BaPd2Al in Pmmn by G0W0@r²SCAN → lifetime of electrons at 2 eV by G0W0 5.4 fs, inelastic mean free path of electrons at 2 eV by G0W0 2.7 nm, inelastic mean free path of electrons at 5 eV by G0W0 0.7 nm, lifetime of holes at 2 eV by G0W0 12.9 fs, inelastic mean free path of holes at 2 eV by G0W0 1.9 nm
Sn5SbTe4 in I4/m, No. 87, start: r²SCAN by G0W0@r²SCAN → lifetime of electrons at 2 eV by G0W0 15.0 fs, inelastic mean free path of electrons at 2 eV by G0W0 17.5 nm, lifetime of holes at 2 eV by G0W0 10.7 fs, inelastic mean free path of holes at 2 eV by G0W0 7.1 nm, inelastic mean free path of electrons at 5 eV by G0W0 2.3 nm
Li2PdGe in F-43m by G0W0@r²SCAN → lifetime of electrons at 2 eV by G0W0 4.2 fs, inelastic mean free path of electrons at 2 eV by G0W0 3.9 nm, inelastic mean free path of electrons at 5 eV by G0W0 1.5 nm, lifetime of holes at 2 eV by G0W0 5.8 fs, inelastic mean free path of holes at 2 eV by G0W0 3.2 nm
MgTc in Pm-3m, No. 221 by G0W0@r²SCAN → lifetime of electrons at 2 eV by G0W0 3.2 fs, inelastic mean free path of electrons at 2 eV by G0W0 1.8 nm, inelastic mean free path of electrons at 5 eV by G0W0 1.2 nm, lifetime of holes at 2 eV by G0W0 3.2 fs, inelastic mean free path of holes at 2 eV by G0W0 1.0 nm
Y4PdCd in F-43m, No. 216 by G0W0@r²SCAN → lifetime of electrons at 2 eV by G0W0 3.38 fs, inelastic mean free path of electrons at 2 eV by G0W0 0.3 nm, inelastic mean free path of electrons at 5 eV by G0W0 0.1 nm, lifetime of holes at 2 eV by G0W0 2.0 fs, inelastic mean free path of holes at 2 eV by G0W0 0.5 nm
LiSrIn4 in Cmcm, No. 63, start: r²SCAN by G0W0@r²SCAN → lifetime of electrons at 2 eV by G0W0 9.52 fs, inelastic mean free path of electrons at 2 eV by G0W0 6.4 nm, lifetime of holes at 2 eV by G0W0 5.2 fs, inelastic mean free path of holes at 2 eV by G0W0 3.4 nm, inelastic mean free path of electrons at 5 eV by G0W0 1.0 nm
In2SnBi2 in C2/m, No. 12 by G0W0@r²SCAN → lifetime of electrons at 2 eV by G0W0 10.8 fs, inelastic mean free path of electrons at 2 eV by G0W0 11.8 nm, inelastic mean free path of electrons at 5 eV by G0W0 1.28 nm, lifetime of holes at 2 eV by G0W0 8.4 fs, inelastic mean free path of holes at 2 eV by G0W0 7.5 nm
Sc2InS in P6_3/mmc, No. 194, start: r²SCAN by G0W0@r²SCAN → lifetime of electrons at 2 eV by G0W0 4.36 fs, inelastic mean free path of electrons at 2 eV by G0W0 1.2 nm, lifetime of holes at 2 eV by G0W0 3.6 fs, inelastic mean free path of holes at 2 eV by G0W0 1.7 nm, inelastic mean free path of electrons at 5 eV by G0W0 0.5 nm
alpha-PdSn2 by G0W0@r²SCAN → lifetime of electrons at 2 eV by G0W0 11.9 fs, inelastic mean free path of electrons at 2 eV by G0W0 9.6 nm, inelastic mean free path of electrons at 5 eV by G0W0 1.8 nm, lifetime of holes at 2 eV by G0W0 16.4 fs, inelastic mean free path of holes at 2 eV by G0W0 6.2 nm
Pd4Al in I4/m by G0W0@r²SCAN → lifetime of electrons at 2 eV by G0W0 8.2 fs, inelastic mean free path of electrons at 2 eV by G0W0 9.6 nm, inelastic mean free path of electrons at 5 eV by G0W0 2.2 nm, lifetime of holes at 2 eV by G0W0 2.7 fs, inelastic mean free path of holes at 2 eV by G0W0 0.6 nm
CaAu4Ge2 in Cmmm, No. 65, start: r²SCAN by G0W0@r²SCAN → lifetime of electrons at 2 eV by G0W0 13.9 fs, inelastic mean free path of electrons at 2 eV by G0W0 9.1 nm, lifetime of holes at 2 eV by G0W0 9.6 fs, inelastic mean free path of holes at 2 eV by G0W0 5.5 nm, inelastic mean free path of electrons at 5 eV by G0W0 1.7 nm
BiPtSe in P2_13, No. 198 by G0W0@r²SCAN → lifetime of electrons at 2 eV by G0W0 8.3 fs, inelastic mean free path of electrons at 2 eV by G0W0 2.7 nm, inelastic mean free path of electrons at 5 eV by G0W0 0.9 nm, lifetime of holes at 2 eV by G0W0 9.8 fs, inelastic mean free path of holes at 2 eV by G0W0 2.1 nm
MgAuZn in Pnma, start: r²SCAN by G0W0@r²SCAN → lifetime of electrons at 2 eV by G0W0 8.6 fs, inelastic mean free path of electrons at 2 eV by G0W0 8.6 nm, lifetime of holes at 2 eV by G0W0 7.1 fs, inelastic mean free path of holes at 2 eV by G0W0 6.6 nm, inelastic mean free path of electrons at 5 eV by G0W0 2.87 nm
Fe5AlSi4 in P4/mmm, No. 123 by G0W0@r²SCAN → lifetime of electrons at 2 eV by G0W0 8.5 fs, inelastic mean free path of electrons at 2 eV by G0W0 4.2 nm, inelastic mean free path of electrons at 5 eV by G0W0 1.8 nm, lifetime of holes at 2 eV by G0W0 5.9 fs, inelastic mean free path of holes at 2 eV by G0W0 0.9 nm
Ti3C2N in Immm by G0W0@r²SCAN → lifetime of electrons at 2 eV by G0W0 9.1 fs, inelastic mean free path of electrons at 2 eV by G0W0 3.0 nm, inelastic mean free path of electrons at 5 eV by G0W0 1.01 nm, lifetime of holes at 2 eV by G0W0 16.4 fs, inelastic mean free path of holes at 2 eV by G0W0 9.7 nm
Cu5ZnP in P4/mmm, No. 123 by G0W0@r²SCAN → lifetime of electrons at 2 eV by G0W0 10.6 fs, inelastic mean free path of electrons at 2 eV by G0W0 9.5 nm, inelastic mean free path of electrons at 5 eV by G0W0 3.2 nm, lifetime of holes at 2 eV by G0W0 12.3 fs, inelastic mean free path of holes at 2 eV by G0W0 2.8 nm
Ti8C2N3 in C2/m by G0W0@r²SCAN → lifetime of electrons at 2 eV by G0W0 4.8 fs, inelastic mean free path of electrons at 2 eV by G0W0 0.9 nm, inelastic mean free path of electrons at 5 eV by G0W0 0.2 nm, lifetime of holes at 2 eV by G0W0 4.0 fs, inelastic mean free path of holes at 2 eV by G0W0 0.7 nm
YTlSn in I4_1/amd, No. 141 by G0W0@r²SCAN → lifetime of electrons at 2 eV by G0W0 9.8 fs, inelastic mean free path of electrons at 2 eV by G0W0 4.3 nm, inelastic mean free path of electrons at 5 eV by G0W0 0.8 nm, lifetime of holes at 2 eV by G0W0 8.4 fs, inelastic mean free path of holes at 2 eV by G0W0 3.9 nm
Nb3Bi in Pm-3n, No. 223 by G0W0@r²SCAN → lifetime of electrons at 2 eV by G0W0 12.1 fs, inelastic mean free path of electrons at 2 eV by G0W0 5.1 nm, inelastic mean free path of electrons at 5 eV by G0W0 0.5 nm, lifetime of holes at 2 eV by G0W0 5.1 fs, inelastic mean free path of holes at 2 eV by G0W0 1.26 nm
Sc2InN in P6_3/mmc, No. 194 by G0W0@r²SCAN → lifetime of electrons at 2 eV by G0W0 4.4 fs, inelastic mean free path of electrons at 2 eV by G0W0 1.8 nm, inelastic mean free path of electrons at 5 eV by G0W0 0.3 nm, lifetime of holes at 2 eV by G0W0 3.7 fs, inelastic mean free path of holes at 2 eV by G0W0 2.3 nm
Pt2InTe3 in P-3m1, No. 164 by G0W0@r²SCAN → lifetime of electrons at 2 eV by G0W0 8.5 fs, inelastic mean free path of electrons at 2 eV by G0W0 4.4 nm, inelastic mean free path of electrons at 5 eV by G0W0 1.49 nm, lifetime of holes at 2 eV by G0W0 14.8 fs, inelastic mean free path of holes at 2 eV by G0W0 5.4 nm
Nb2PdSe6 in C2/m, No. 12 by G0W0@r²SCAN → lifetime of electrons at 2 eV by G0W0 5.9 fs, inelastic mean free path of electrons at 2 eV by G0W0 1.3 nm, inelastic mean free path of electrons at 5 eV by G0W0 0.5 nm, lifetime of holes at 2 eV by G0W0 7.5 fs, inelastic mean free path of holes at 2 eV by G0W0 1.6 nm
Nb5Al2C3 in R-3m, No. 166 by G0W0@r²SCAN → lifetime of electrons at 2 eV by G0W0 8.6 fs, inelastic mean free path of electrons at 2 eV by G0W0 2.9 nm, inelastic mean free path of electrons at 5 eV by G0W0 0.6 nm, lifetime of holes at 2 eV by G0W0 10.4 fs, inelastic mean free path of holes at 2 eV by G0W0 3.1 nm
ScPdGa in Pnma by G0W0@r²SCAN → lifetime of electrons at 2 eV by G0W0 5.2 fs, inelastic mean free path of electrons at 2 eV by G0W0 1.0 nm, inelastic mean free path of electrons at 5 eV by G0W0 0.3 nm, lifetime of holes at 2 eV by G0W0 5.2 fs, inelastic mean free path of holes at 2 eV by G0W0 2.2 nm